Within DFT (r2SCAN), hexagonal Zr5InPb3 (P6_3/mcm) is found to have a magnetic moment of 0.00 μB/atom.
Within DFT (r2SCAN), trigonal Pb2ThSi2O8 (P3) is found to have a magnetic moment of 0.00 μB/atom.